The (110) surface of TiVGe2Si2 (F222) (8.2 Å film) was studied in DFT-PBEsol, where its ⟨d$_{NN}$⟩ equals 2.486 Å, its z$_{max}$ − z$_{min}$ of the slab's atomic positions equals 7.506 Å and its minimum nearest-neighbour distance equals 2.398 Å.

The (010) surface of gallium aluminum antimonide (GaAl$_2$Sb$_3$) (Imm2, #44) (13.0 Å film) was studied in DFT-r2SCAN (remark: doubtful: it includes the strain energy of another functional's geometry), where its surface energy equals 0.68 J/m².